TiRh2Li (P4/mmm), on the lattice of TiRh2Zn; LDA (VWN)+SOC; density of electronic states g(E) within roughly 0.2 eV on either side of the Fermi level 0.449 states/eV per atom; average v_F 5.306 10⁵ m/s
MgCd3S2Te2 (Cm); DFT-PBEsol; polycrystalline shear modulus in the Voigt-Reuss-Hill approximation 15.29 GPa; aggregate Young's modulus Y (VRH) 41.47 GPa; Hill-averaged Poisson ratio 0.356; isotropic aggregate V_P 3.716 km/s; transverse acoustic velocity v_T in polycrystalline form 1.756 km/s
PtCoO2 (R-3m), pressurized to 5 GPa; DFT-PBEsol; density of electronic states g(E) within roughly 0.2 eV on either side of the Fermi level 0.160 states/eV per atom; average v_F 6.469 10⁵ m/s
BaIr2Sb2 (I4/mmm); SCAN+rVV10; average volume per atom 24.1 Å³ per atom
Ti2Pd2GeSi (R3m); PET-OMat-S (machine-learned potential); elastic stiffness constant C44 51.26 GPa; Hill-averaged Poisson ratio 0.325; isotropic aggregate V_P 5.821 km/s; transverse acoustic velocity v_T in polycrystalline form 2.961 km/s; Debye temperature from elastic constants 382.4 K
RbSnSe2F (P21/m); PET-MAD-S 1.6 (machine-learned potential); average volume per atom 26.6 Å³ per atom
Sr2P (I41/amd); DFT-r2SCAN; formation energy -0.98 eV atom⁻¹
TiPdSi2 (Pmn21); PET-OMat-S (machine-learned potential); bulk modulus B 147 GPa
SrPbSn2O6 (R3); DFT (LDA); CBM effective mass 0.61 m_e
BaLaZn4 (P6/mmm); DFT-HSE06; formation energy -0.30 eV atom⁻¹
Mg2C3 (magnesium sesquicarbide) (C2/m), uniaxial [001] strain of +2.4%; DFT-HSE06; longest C–neighbour distance in the first coordination sphere 1.320 Å; ⟨ε_⊥⟩ -0.806 %
Cd2GeSe4 (I-42m); DFT-PBEsol; lowest zone-center optical phonon frequency (negative if imaginary) 51.83 1/cm